DFT results

TlMgP3O9 (P-6c2) by DFT (r2SCAN) -> net magnetic moment 0.00 μB/atom
2-nm TiN containing (Zr, O) co-doped Σ5(210) grain boundaries by VASP (PBEsol), unrelaxed -> solution energy of copper -0.140 eV, migration barrier of copper 1.11 eV, boundary energy 1.81 J/m²
Ca6InSbO2 (Fm-3m), (211) surface by DFT (r2SCAN) -> surface energy 0.90 J/m2
MgRhP (Pnma, #62), face: (1 1 2) by PET-OMat, on slabs that it relaxed and DFT didn't -> mean surface energy of the equilibrium shape, from slabs that a learned potential alone relaxed 0.87 J/m², share of the equilibrium shape on its main form of face, from slabs that a learned potential alone relaxed 41 %, flatness of the equilibrium shape, from slabs that a learned potential alone relaxed 1.02, elongation of the equilibrium shape, from slabs that a learned potential alone relaxed 1.04, sphericity of the equilibrium shape, from slabs that a learned potential alone relaxed 0.95, share of the equilibrium shape on {112}, from slabs that a learned potential alone relaxed 41 %